First-principles data

When C3H5KO4 (P2_1/c) is calculated with r2SCAN+rVV10, the principal EFG component Vzz at the K site is -2.03 ×10²¹ V/m², the (Vxx − Vyy)/Vzz at the K site is 0.44, the unsigned quadrupole coupling constant (QCC) of K is 2.97 MHz and the highest nuclear quadrupole resonance frequency of potassium is 1.53 MHz. When VC10N2H8F3 (I222) is calculated with r2SCAN+rVV10, the modulus of elasticity in shear is 18.3 GPa, the modulus of elasticity in tension is 47.6 GPa, the Poisson's ratio (μ) is 0.30, the crystallographic density Dx is 1.89 g/cm3, the bulk modulus (K) is 31.1 GPa and the universal elastic anisotropy index is 12.